{"formula": "tetragonal C1 N2 Ti3", "sg": "P4/nmm, no. 129", "xc": "r2SCAN meta-GGA", "volume per atom [A^3/atom]": 10}
{"formula": "monoclinic Co2 Sc5", "sg": "C2/c, no. 15", "xc": "PET-OMat-S (machine-learned potential)", "volume per atom [A^3/atom]": 20}
{"formula": "VSnO4", "sg": "I41md", "xc": "r2SCAN meta-GGA", "volume per atom [A^3/atom]": 11}
{"formula": "monoclinic Cu4 Hg2 S1 Se1 Sn2 Te6", "sg": "Cm, no. 8", "xc": "DFT (PBEsol)", "volume per atom [A^3/atom]": 28}
{"formula": "Ti3Ru2Cu", "sg": "P4/mmm", "xc": "PET-OMAD-S (machine-learned potential)", "volume per atom [A^3/atom]": 14}
{"formula": "CdSnCl6", "sg": "R-3", "xc": "DFT (PBEsol)", "volume per atom [A^3/atom]": 24}
{"formula": "ZrWSi", "sg": "Fmmm", "xc": "PET-MAD-S 1.6 (machine-learned potential)", "volume per atom [A^3/atom]": 17}
{"formula": "tetragonal Co1 Ga2", "sg": "P4/mmm, no. 123", "xc": "PET-OMat-S (machine-learned potential)", "volume per atom [A^3/atom]": 15}
{"formula": "CaZnSi2N4", "sg": "I-4", "xc": "DFT (PBEsol)", "volume per atom [A^3/atom]": 11}
{"formula": "rhombohedral La2CoMnO6", "xc": "r2SCAN meta-GGA", "volume per atom [A^3/atom]": 12}
{"formula": "rhombohedral Al1 La1 O6 Sc2", "sg": "R3, no. 146", "xc": "SevenNet-l3i5+D3(BJ) (machine-learned potential)", "volume per atom [A^3/atom]": 12}
{"formula": "orthorhombic Al4 Co4 Rh2 Ru2 Ta3 Ti1", "sg": "Fmm2, no. 42", "xc": "DFT (PBEsol)", "volume per atom [A^3/atom]": 14}